the reaction SiF(CH3)2* → Si(CH3)2* + F* on Ru(0001) by optB88-vdW//rev-vdW-DF2 (remark: the same calculation in rev-vdW-DF2 missed its lab check) → activation barrier from the adsorbed reactant 0.90 eV